OH-terminated α-cristobalite SiO₂(101) with 4.9 single Si-OH groups per nm², band of the umbrella of SiH3 bonded to O (mixed with the Si-O stretch of O bonded to Hf and Si; one mode per cell) at the reacting site after the step Hf-O-H* + SiH3(NiPr2) → Hf-O-SiH3* + HNiPr2 (earlier: HfCl4 binds at O-H and loses Cl as HCl, then H2O replaces the grafted group's Cl with OH, releasing HCl (three times)), computational cell 1.6 nm² in area; GGA-PBEsol (remark: not checked against measurements; the product may have lower forms); integrated IR absorption intensity per cell, polarised along the surface normal 260 km/mol
hydroxylated monoclinic HfO2(-111), with 2.3 terminal OH and 2.3 bridging OH per nm², band of the Al-C stretch of CH3 bonded to Al (mixed with the skeletal bend at Al bonded to two C and two O; rock of CH3 bonded to Al; one mode per cell) at the reacting site after the step O-H* + AlMe3 → O-AlMe2* + CH4, 1.3 nm² cell; rev-vdW-DF2 (remark: not checked against measurements; the product may have lower forms); integrated IR absorption intensity per cell, polarised along the surface normal 0.2 km/mol